DFT results

At the DFT-LDA level, C2FeSc in No. 38 (+1.6% equibiaxial strain in (001), other strain components zero) shows an orbital part of the moment on the most strongly magnetic element of 0.023 μB, an energy difference ΔE with respect to the unstrained lattice of 7.041 meV atom⁻¹ and a mean in-plane stress σ∥ (positive = tensile) of 6.923 GPa.
According to r2SCAN meta-GGA, Hf2Pt3 in No. 63 (in the unit cell of Ti2Pt3) has a mean nearest-neighbour (NN) spacing of 2.670 angstrom and a mean Hf-site bond distance (CN = 12) of 2.838 angstrom.
At the GW (G0W0@PBEsol) level, ordered Sn0.5Ge0.5S0.5Se0.5 in No. 11 (ε_biax = +2% in the (001) plane) shows a computed E_gap of 1.3 eV.
At the DFT (PBEsol) level, TaN in P-62m (+2.4% shear strain between [1-100] and [11-20]) shows a mean density of states in a window of roughly ±0.2 eV centred on EF of 0.101 states/eV per atom, an energy difference ΔE with respect to the unstrained lattice of 3.339 meV atom⁻¹ and a τ of 3.955 GPa.